{"compound": "BaSrBiSbO6", "space_group": "P-1", "method": "r²SCAN", "hole mass along an axis tilted 5° from [110] [m_0]": 0.43, "hole mass along an axis tilted 21° from [1−10] [m_0]": 2.1, "hole mass along an axis tilted 20° from [10−1] [m_0]": 2.3}
{"compound": "NbOIBrCl", "space_group": "C2, #5", "method": "r2SCAN+rVV10", "effective mass of holes in the b direction [m_0]": 1.1, "hole mass 19° off the ab-plane normal [m_0]": 39}